- Rb3GdSc2O6 in I-42d, No. 122: r2SCAN volume per atom 20.1 Å³ per atom
- ThTcGaH2 in Cmcm, No. 63, (001) face: r2SCAN WF 2.56 eV
- MgHg2Se2S in Cmc2_1, No. 36: r2SCAN+rVV10 volumetric mass density 6.38 g/cm^3, formation energy with respect to competing phases 85 meV atom⁻¹, cohesive energy Ec 2.61 eV/atom
- Pb3HgRu4O14 in Pmna, No. 53: r2SCAN computed Eg 0.00 eV
- Pd3As4P2 in Pca21, (010) surface: r2SCAN r2SCAN E_ads(H2S, molecular) -0.16 eV
- Tl2Ba5F12 in R-3m, No. 166, (0001) face: r2SCAN+rVV10 E_surf 0.11 J/m²
- Ta4Si2Te5S3 in P1, No. 1: r2SCAN+rVV10 exfoliation energy 19.7 meV Å⁻²
- ZrPdAu2 in Pmmn, No. 59, (001) face: r2SCAN E_surf 1.41 J/m²
- Ag24(AsO4)7(PO4) in P-4, No. 81: HSE06 volumetric mass density 6.12 g/cm^3, formation energy with respect to competing phases 15 meV atom⁻¹
- B2 PdAl: r2SCAN formation energy per atom -0.89 eV/atom; vs lab value: PdAl (phase not stated): formation enthalpy -39 kcal/mol (298 K)
- monoclinic digallium trisulfide in Cc, No. 9, P substituting for S (PS): the study of a defect in HSE06 (with r2SCAN's lattice and size correction) donor level below the CBM (HSE06) 1.83 eV, HSE06 defect acceptor level above the VBM 1.96 eV, deepest defect level from the nearest band edge (HSE06) 1.11 eV
- magnesium zirconium trioxide in R3c, No. 161, (01-12) face: r2SCAN (remark: may be polar) E_surf 1.89 J/m²